When monoclinic ThC₂ is calculated with DFT (r2SCAN), the ρ_calc is 9.05 g/cm³, the energy relative to the most stable decomposition products is -75 meV atom⁻¹, the atomisation energy per atom is 7.44 eV atom⁻¹ and the Fermi-level density of states is 0.34 per eV per atom. Experimentally, it has a density of 8.96 g/cm³ (monoclinic) and a cohesive energy of 7.35 eV per atom (monoclinic, atomization energy from thermochemical data at 298 K).
We ran r2SCAN+rVV10 on Cd3AsI2Br in Pm and found that its ρ_calc is 4.95 g/cm³, its energy relative to the most stable decomposition products is 33 meV atom⁻¹ and its atomisation energy per atom is 2.19 eV atom⁻¹.
When hexagonal Sn₁₂Fe₁₂Mg in P6/mmm, No. 191 is calculated with DFT (r2SCAN), the ρ_calc is 7.89 g/cm³, the atomisation energy per atom is 3.79 eV atom⁻¹ and the Fermi-level density of states is 0.373 per eV per atom.
When rhombohedral Nb₄NaC₂N₃ in R-3m, No. 166 is calculated with DFT (r2SCAN), the ρ_calc is 6.69 g/cm³, the energy relative to the most stable decomposition products is 64 meV atom⁻¹, the atomisation energy per atom is 6.51 eV atom⁻¹ and the Fermi-level density of states is 0.24 per eV per atom.
We ran r2SCAN+rVV10 on tetragonal Cs₂TeF₄ in P4/mmm, No. 123 and found that its ρ_calc is 4.33 g/cm³ and its atomisation energy per atom is 3.54 eV atom⁻¹.
We ran DFT (r2SCAN) on hexagonal Co₃ErB₂ in P6/mmm, No. 191 and found that its ρ_calc is 9.60 g/cm³, its energy relative to the most stable decomposition products is 14 meV atom⁻¹ and its Fermi-level density of states is 0.34 per eV per atom.
When LiInF4 in Pbcn is calculated with DFT (r2SCAN), the ρ_calc is 3.94 g/cm³, the energy relative to the most stable decomposition products is 70 meV atom⁻¹ and the atomisation energy per atom is 4.13 eV atom⁻¹.
When orthorhombic MnSr₂O₃ in Pnma, No. 62 is calculated with r2SCAN+U, the ρ_calc is 5.01 g/cm³ and the energy relative to the most stable decomposition products is 74 meV atom⁻¹.